Relaxed structures from a DFT study of interstitial Ge at the 30° Shockley partial in Si (Fd-3m)

They can include metastable forms and reference structures, such as a clean host or a free molecule. Learned potentials proposed many of the starting structures, and made any amorphous part.

The defect in the perfect supercell (GeSi576, charge +1, net moment 1 μB), relaxed in r2SCAN:
577
Lattice="20.0042 -18.8602 0 20.0042 18.8602 0 0 0 15.3993" pbc="T T T"
Si 20.007 -16.495 0.001
Si 22.23 -15.713 0.001
Si 15.56 -13.353 0
Si 22.226 -13.356 0.001
Si 17.783 -12.569 0.001
Si 24.448 -12.572 0.002
Si 11.115 -10.212 0
Si 17.782 -10.213 0.001
Si 24.442 -10.215 0.003
Si 13.337 -9.428 0
Si 20.004 -9.427 0.001
Si 26.662 -9.425 0.012
Si 13.337 -7.071 0
Si 20.002 -7.07 0
Si 26.64 -7.068 0.006
Si 8.893 -6.285 0
Si 15.56 -6.286 0
Si 22.224 -6.283 0.001
Si 28.846 -6.252 0.002
Si 8.892 -3.929 0
Si 15.56 -3.93 0
Si 22.225 -3.926 0
Si 28.883 -3.898 0.003
Si 35.579 -3.89 0.001
Si 4.447 -3.144 0
Si 11.115 -3.145 0
Si 17.782 -3.143 0
Si 24.447 -3.137 0.001
Si 31.106 -3.115 0.02
Si 4.443 -0.789 0
Si 11.115 -0.788 0.001
Si 17.783 -0.786 0
Si 24.449 -0.78 0
Si 31.115 -0.761 0.006
Si 37.795 -0.769 0
Si 0.009 0.009 0
Si 6.666 -0.009 0.001
Si 13.339 -0.007 0.001
Si 20.005 0.002 0
Si 26.67 0.008 0.001
Si 33.343 0.011 0.002
Si 6.658 2.345 0.001
Si 13.341 2.349 0.001
Si 20.006 2.359 0
Si 26.672 2.365 0
Si 33.342 2.368 0.001
Si 8.882 3.117 0
Si 15.562 3.138 0.001
Si 22.228 3.146 0
Si 28.894 3.151 0.001
Si 35.565 3.15 0.001
Si 8.859 5.469 0.003
Si 15.566 5.495 0.002
Si 22.229 5.503 0
Si 28.896 5.507 0
Si 11.112 6.136 0.005
Si 17.786 6.285 0
Si 24.451 6.29 0
Si 31.119 6.291 0
Si 17.789 8.642 0.001
Si 24.452 8.647 0
Si 20.011 9.432 0
Si 26.674 9.433 0
Si 20.014 11.788 -0.001
Si 26.675 11.79 0
Si 22.234 12.576 -0.001
Si 22.229 14.932 0
Si 17.801 15.736 -0.001
Si 11.081 8.479 0.059
Si 13.474 11.85 0.078
Si 18.895 -15.712 1.926
Si 18.893 -13.355 1.926
Si 25.554 -13.364 1.928
Si 14.449 -12.569 1.925
Si 21.116 -12.57 1.926
Si 14.448 -10.212 1.925
Si 21.113 -10.214 1.927
Si 27.759 -10.228 1.938
Si 10.004 -9.427 1.925
Si 16.671 -9.428 1.925
Si 23.334 -9.427 1.929
Si 10.004 -7.071 1.925
Si 16.67 -7.071 1.925
Si 23.328 -7.07 1.929
Si 30.024 -7.087 1.891
Si 12.226 -6.286 1.925
Si 18.892 -6.285 1.925
Si 25.547 -6.28 1.936
Si 5.558 -3.928 1.925
Si 12.226 -3.929 1.925
Si 18.893 -3.928 1.925
Si 25.557 -3.923 1.927
Si 32.234 -3.899 1.936
Si 7.781 -3.145 1.926
Si 14.449 -3.145 1.925
Si 21.115 -3.14 1.925
Si 27.777 -3.129 1.935
Si 34.46 -3.129 1.93
Si 1.114 -0.782 1.926
Si 7.78 -0.788 1.926
Si 14.45 -0.789 1.926
Si 21.116 -0.783 1.925
Si 27.781 -0.773 1.928
Si 34.456 -0.772 1.926
Si 3.336 0.001 1.926
Si 10.003 -0.006 1.927
Si 16.672 -0.002 1.925
Si 23.338 0.004 1.925
Si 30.002 0.016 1.931
Si 36.68 0.009 1.926
Si 3.332 2.358 1.926
Si 10.002 2.35 1.929
Si 16.674 2.355 1.927
Si 23.339 2.361 1.925
Si 30.005 2.371 1.928
Si 36.676 2.366 1.926
Si 5.555 3.139 1.927
Si 12.232 3.116 1.934
Si 18.895 3.144 1.925
Si 25.561 3.149 1.925
Si 32.23 3.151 1.926
Si 18.897 5.501 1.926
Si 25.562 5.506 1.925
Si 32.23 5.507 1.925
Si 7.773 6.277 1.932
Si 14.455 6.274 1.928
Si 21.118 6.289 1.925
Si 27.784 6.292 1.925
Si 21.12 8.646 1.926
Si 27.785 8.648 1.925
Si 16.68 9.43 1.925
Si 23.342 9.433 1.925
Si 16.703 11.786 1.948
Si 23.344 11.79 1.925
Si 18.919 12.579 1.931
Si 25.565 12.576 1.925
Si 18.899 14.937 1.927
Si 21.122 15.721 1.926
Si 32.251 -6.253 1.964
Si 12.241 5.468 1.954
Si 14.458 8.633 1.953
Si 9.981 9.395 1.961
Si 11.115 -10.212 3.85
Si 13.337 -7.071 3.85
Si 8.893 -6.286 3.85
Si 15.559 -6.286 3.85
Si 28.892 -6.282 3.841
Si 17.782 -3.143 3.85
Si 20.005 0.002 3.85
Si 20.006 2.359 3.85
Si 22.228 3.146 3.85
Si 22.229 5.503 3.85
Si 24.451 6.291 3.849
Si 24.452 8.648 3.85
Si 26.674 9.434 3.85
Si 26.676 11.79 3.85
Si 20.005 -16.499 3.851
Si 22.227 -15.715 3.851
Si 15.559 -13.354 3.85
Si 22.225 -13.358 3.851
Si 17.782 -12.57 3.85
Si 24.447 -12.573 3.853
Si 17.781 -10.214 3.85
Si 24.442 -10.215 3.854
Si 13.337 -9.427 3.85
Si 20.002 -9.427 3.851
Si 26.661 -9.425 3.86
Si 20 -7.071 3.851
Si 26.671 -7.068 3.851
Si 22.22 -6.283 3.853
Si 8.892 -3.929 3.851
Si 15.56 -3.93 3.85
Si 22.225 -3.926 3.85
Si 28.893 -3.926 3.85
Si 35.57 -3.921 3.853
Si 4.449 -3.141 3.85
Si 11.115 -3.145 3.851
Si 24.446 -3.137 3.851
Si 31.111 -3.129 3.858
Si 4.447 -0.784 3.851
Si 11.115 -0.789 3.852
Si 17.783 -0.786 3.85
Si 24.448 -0.78 3.85
Si 31.117 -0.772 3.853
Si 37.789 -0.779 3.851
Si 0.003 0.004 3.851
Si 6.67 -0.001 3.851
Si 13.34 -0.011 3.854
Si 26.669 0.01 3.852
Si 33.341 0.008 3.851
Si 13.343 2.343 3.859
Si 6.667 2.356 3.852
Si 26.672 2.366 3.851
Si 33.341 2.365 3.85
Si 8.891 3.138 3.853
Si 15.562 3.138 3.852
Si 35.564 3.149 3.851
Si 28.894 3.153 3.852
Si 8.889 5.495 3.855
Si 15.564 5.496 3.856
Si 28.895 5.509 3.851
Si 11.112 6.275 3.859
Si 17.785 6.287 3.85
Si 31.118 6.292 3.85
Si 11.117 8.631 3.875
Si 17.787 8.644 3.853
Si 13.334 9.434 3.862
Si 20.01 9.432 3.85
Si 13.35 11.791 3.874
Si 20.02 11.789 3.856
Si 15.569 12.582 3.854
Si 22.239 12.577 3.852
Si 22.232 14.934 3.851
Si 17.788 15.724 3.851
Si 18.894 -15.713 5.775
Si 18.892 -13.356 5.775
Si 25.56 -13.359 5.776
Si 14.448 -12.569 5.775
Si 21.115 -12.571 5.776
Si 14.447 -10.213 5.775
Si 21.112 -10.214 5.776
Si 27.781 -10.216 5.778
Si 10.004 -9.427 5.775
Si 16.67 -9.428 5.775
Si 23.332 -9.427 5.778
Si 30.002 -9.425 5.785
Si 10.004 -7.07 5.775
Si 16.668 -7.072 5.775
Si 23.334 -7.07 5.775
Si 30.005 -7.069 5.761
Si 12.226 -6.286 5.775
Si 18.888 -6.285 5.775
Si 25.556 -6.283 5.772
Si 32.224 -6.279 5.78
Si 5.56 -3.927 5.775
Si 12.227 -3.93 5.776
Si 18.892 -3.928 5.775
Si 25.56 -3.925 5.774
Si 32.231 -3.921 5.776
Si 7.782 -3.143 5.775
Si 14.45 -3.147 5.776
Si 21.114 -3.14 5.774
Si 27.781 -3.135 5.772
Si 34.454 -3.136 5.775
Si 1.114 -0.782 5.775
Si 7.781 -0.786 5.776
Si 14.452 -0.791 5.778
Si 21.115 -0.783 5.774
Si 27.783 -0.777 5.774
Si 34.454 -0.778 5.775
Si 3.337 0.002 5.775
Si 10.004 -0.002 5.776
Si 16.672 -0.002 5.775
Si 23.337 0.005 5.774
Si 30.004 0.011 5.777
Si 36.677 0.006 5.775
Si 3.334 2.359 5.776
Si 10.003 2.354 5.777
Si 16.674 2.354 5.776
Si 23.339 2.362 5.774
Si 30.006 2.367 5.776
Si 36.675 2.363 5.775
Si 5.557 3.144 5.776
Si 12.227 3.136 5.778
Si 18.895 3.144 5.775
Si 32.229 3.15 5.775
Si 25.559 3.152 5.774
Si 12.229 5.493 5.78
Si 18.897 5.501 5.775
Si 25.561 5.508 5.774
Si 32.23 5.506 5.775
Si 7.778 6.286 5.778
Si 14.45 6.284 5.777
Si 21.119 6.289 5.775
Si 27.784 6.294 5.775
Si 14.453 8.642 5.779
Si 21.121 8.645 5.775
Si 27.785 8.65 5.775
Si 16.674 9.433 5.775
Si 23.343 9.433 5.775
Si 16.681 11.79 5.775
Si 23.347 11.79 5.776
Si 18.902 12.578 5.775
Si 25.568 12.576 5.776
Si 18.898 14.935 5.775
Si 21.121 15.721 5.775
Si 20.005 -16.499 7.7
Si 22.228 -15.714 7.7
Si 15.559 -13.355 7.7
Si 22.226 -13.357 7.7
Si 17.782 -12.57 7.7
Si 24.448 -12.572 7.7
Si 11.114 -10.212 7.7
Si 17.78 -10.214 7.7
Si 24.446 -10.215 7.7
Si 13.337 -9.428 7.7
Si 20.002 -9.428 7.701
Si 26.668 -9.428 7.7
Si 13.337 -7.071 7.7
Si 19.998 -7.071 7.698
Si 26.669 -7.071 7.695
Si 8.895 -6.285 7.7
Si 15.559 -6.288 7.7
Si 22.218 -6.283 7.695
Si 28.89 -6.28 7.678
Si 8.893 -3.928 7.7
Si 15.561 -3.932 7.7
Si 22.225 -3.926 7.699
Si 28.895 -3.922 7.694
Si 35.568 -3.923 7.697
Si 4.449 -3.141 7.7
Si 11.116 -3.144 7.7
Si 17.782 -3.143 7.7
Si 24.446 -3.137 7.697
Si 31.117 -3.133 7.698
Si 4.447 -0.784 7.7
Si 11.116 -0.787 7.7
Si 17.784 -0.786 7.7
Si 24.448 -0.78 7.698
Si 31.118 -0.775 7.699
Si 37.789 -0.78 7.699
Si 0.003 0.004 7.7
Si 6.67 0 7.7
Si 13.339 -0.004 7.701
Si 20.005 0.002 7.7
Si 26.668 0.012 7.695
Si 33.341 0.008 7.699
Si 6.668 2.358 7.7
Si 13.34 2.353 7.701
Si 20.006 2.359 7.7
Si 26.671 2.368 7.698
Si 33.341 2.365 7.699
Si 8.891 3.142 7.701
Si 15.562 3.14 7.7
Si 22.228 3.147 7.7
Si 35.564 3.148 7.7
Si 28.893 3.154 7.698
Si 8.891 5.499 7.7
Si 15.564 5.497 7.699
Si 22.229 5.503 7.7
Si 28.895 5.509 7.699
Si 11.114 6.284 7.701
Si 17.785 6.287 7.699
Si 24.451 6.291 7.7
Si 31.118 6.292 7.7
Si 11.117 8.642 7.702
Si 17.788 8.644 7.698
Si 24.453 8.648 7.7
Si 13.338 9.431 7.7
Si 20.01 9.433 7.699
Si 26.675 9.434 7.7
Si 13.344 11.789 7.691
Si 20.014 11.79 7.697
Si 26.678 11.791 7.7
Si 15.565 12.58 7.696
Si 22.235 12.577 7.699
Si 22.231 14.934 7.7
Si 17.786 15.723 7.699
Si 18.894 -15.713 9.624
Si 18.893 -13.356 9.625
Si 25.559 -13.359 9.625
Si 14.448 -12.569 9.624
Si 21.115 -12.571 9.625
Si 14.448 -10.212 9.625
Si 21.113 -10.214 9.625
Si 27.78 -10.218 9.623
Si 10.004 -9.427 9.625
Si 16.67 -9.428 9.625
Si 23.335 -9.428 9.624
Si 30 -9.432 9.62
Si 10.004 -7.071 9.625
Si 16.669 -7.072 9.625
Si 23.325 -7.07 9.619
Si 30.014 -7.075 9.588
Si 12.226 -6.286 9.625
Si 18.891 -6.285 9.624
Si 25.543 -6.28 9.609
Si 32.231 -6.275 9.605
Si 5.56 -3.927 9.624
Si 12.227 -3.93 9.625
Si 18.893 -3.928 9.625
Si 25.556 -3.922 9.622
Si 32.234 -3.918 9.62
Si 7.782 -3.143 9.625
Si 14.45 -3.147 9.624
Si 21.114 -3.14 9.624
Si 27.776 -3.124 9.609
Si 34.456 -3.133 9.62
Si 1.114 -0.782 9.624
Si 7.781 -0.786 9.625
Si 14.451 -0.791 9.623
Si 21.116 -0.783 9.624
Si 27.78 -0.768 9.618
Si 34.454 -0.776 9.623
Si 3.337 0.003 9.625
Si 10.004 -0.002 9.625
Si 16.672 -0.001 9.625
Si 23.337 0.005 9.623
Si 30.003 0.016 9.619
Si 36.678 0.007 9.624
Si 3.334 2.36 9.625
Si 10.003 2.355 9.624
Si 16.674 2.356 9.624
Si 23.339 2.362 9.624
Si 30.006 2.371 9.622
Si 36.676 2.364 9.624
Si 5.557 3.144 9.625
Si 12.227 3.138 9.625
Si 18.895 3.144 9.624
Si 25.56 3.15 9.624
Si 32.23 3.151 9.624
Si 12.229 5.496 9.622
Si 18.897 5.501 9.623
Si 25.562 5.506 9.624
Si 32.23 5.507 9.624
Si 7.778 6.285 9.624
Si 14.452 6.281 9.622
Si 21.119 6.289 9.624
Si 27.784 6.292 9.625
Si 14.458 8.637 9.616
Si 21.12 8.646 9.623
Si 27.785 8.648 9.625
Si 16.677 9.432 9.622
Si 23.342 9.433 9.624
Si 16.686 11.789 9.613
Si 23.347 11.79 9.622
Si 18.906 12.579 9.62
Si 25.567 12.576 9.624
Si 18.898 14.936 9.623
Si 21.121 15.721 9.624
Si 28.834 -6.24 11.439
Si 20.005 -16.498 11.549
Si 22.228 -15.714 11.549
Si 15.56 -13.353 11.549
Si 22.225 -13.357 11.55
Si 17.783 -12.57 11.55
Si 24.448 -12.573 11.55
Si 11.114 -10.212 11.55
Si 17.781 -10.213 11.55
Si 13.337 -9.428 11.55
Si 20.003 -9.427 11.55
Si 26.668 -9.43 11.544
Si 13.337 -7.071 11.55
Si 20.001 -7.07 11.549
Si 26.636 -7.073 11.537
Si 8.893 -6.286 11.55
Si 22.221 -6.282 11.547
Si 8.892 -3.929 11.549
Si 15.56 -3.93 11.55
Si 22.224 -3.925 11.549
Si 28.888 -3.89 11.539
Si 35.568 -3.918 11.543
Si 4.449 -3.141 11.549
Si 11.115 -3.145 11.549
Si 17.782 -3.143 11.55
Si 24.446 -3.137 11.547
Si 31.113 -3.116 11.533
Si 4.447 -0.784 11.549
Si 11.115 -0.789 11.549
Si 17.783 -0.786 11.549
Si 24.448 -0.78 11.548
Si 31.115 -0.762 11.544
Si 37.789 -0.778 11.548
Si 0.004 0.005 11.549
Si 6.67 -0.001 11.549
Si 13.34 -0.01 11.547
Si 20.005 0.002 11.549
Si 26.669 0.009 11.546
Si 33.343 0.011 11.547
Si 13.343 2.344 11.543
Si 6.667 2.356 11.55
Si 20.006 2.359 11.549
Si 26.672 2.366 11.549
Si 33.342 2.368 11.549
Si 8.89 3.138 11.549
Si 15.562 3.139 11.549
Si 22.228 3.146 11.549
Si 28.894 3.151 11.549
Si 35.565 3.15 11.549
Si 8.888 5.496 11.547
Si 15.565 5.497 11.546
Si 22.229 5.503 11.549
Si 28.896 5.507 11.549
Si 11.111 6.275 11.546
Si 17.786 6.286 11.549
Si 24.451 6.291 11.549
Si 31.119 6.291 11.549
Si 11.128 8.633 11.53
Si 17.788 8.643 11.545
Si 24.452 8.647 11.549
Si 13.345 9.42 11.54
Si 20.011 9.432 11.549
Si 26.674 9.433 11.549
Si 13.377 11.767 11.486
Si 20.02 11.79 11.541
Si 26.675 11.79 11.549
Si 15.582 12.585 11.536
Si 22.239 12.578 11.546
Si 22.232 14.935 11.548
Si 17.788 15.725 11.548
Si 24.444 -10.215 11.551
Si 15.559 -6.286 11.55
Si 29.871 -7.01 13.398
Ge 32.268 -6.226 13.412
Si 9.998 9.395 13.446
Si 16.704 11.785 13.448
Si 18.897 -15.71 13.475
Si 18.894 -13.354 13.475
Si 25.555 -13.362 13.476
Si 14.449 -12.569 13.475
Si 21.117 -12.57 13.475
Si 14.448 -10.212 13.475
Si 21.114 -10.213 13.475
Si 27.755 -10.226 13.484
Si 10.003 -9.427 13.475
Si 16.671 -9.428 13.475
Si 23.336 -9.427 13.475
Si 10.004 -7.071 13.475
Si 16.67 -7.071 13.475
Si 23.33 -7.069 13.472
Si 12.226 -6.286 13.475
Si 18.892 -6.284 13.475
Si 25.55 -6.278 13.471
Si 5.558 -3.928 13.474
Si 12.226 -3.929 13.475
Si 18.893 -3.927 13.474
Si 25.555 -3.921 13.473
Si 32.226 -3.825 13.482
Si 7.781 -3.145 13.474
Si 14.449 -3.145 13.475
Si 21.115 -3.14 13.474
Si 27.774 -3.129 13.471
Si 34.47 -3.117 13.47
Si 1.114 -0.781 13.474
Si 7.779 -0.788 13.474
Si 14.451 -0.789 13.474
Si 21.116 -0.783 13.474
Si 27.781 -0.772 13.472
Si 34.459 -0.763 13.475
Si 3.337 0.001 13.474
Si 10.003 -0.006 13.474
Si 16.672 -0.001 13.475
Si 23.338 0.004 13.474
Si 30.004 0.011 13.475
Si 36.684 0.014 13.474
Si 10.002 2.35 13.472
Si 3.333 2.358 13.475
Si 16.674 2.356 13.474
Si 23.339 2.362 13.474
Si 30.006 2.368 13.474
Si 36.678 2.369 13.474
Si 5.556 3.14 13.475
Si 12.231 3.118 13.468
Si 18.895 3.144 13.474
Si 25.561 3.149 13.474
Si 32.23 3.15 13.474
Si 12.24 5.47 13.453
Si 18.897 5.501 13.474
Si 25.562 5.506 13.474
Si 32.23 5.507 13.474
Si 7.775 6.275 13.473
Si 14.455 6.275 13.476
Si 21.119 6.288 13.474
Si 27.784 6.292 13.474
Si 14.463 8.633 13.453
Si 21.12 8.645 13.474
Si 27.785 8.648 13.474
Si 16.684 9.428 13.475
Si 23.342 9.433 13.474
Si 23.344 11.79 13.473
Si 18.919 12.58 13.466
Si 25.565 12.575 13.474
Si 18.9 14.938 13.471
Si 21.122 15.722 13.473
Si 31.337 -8.024 15.022
Si 13.366 9.396 15.389
Si 15.69 12.621 15.396
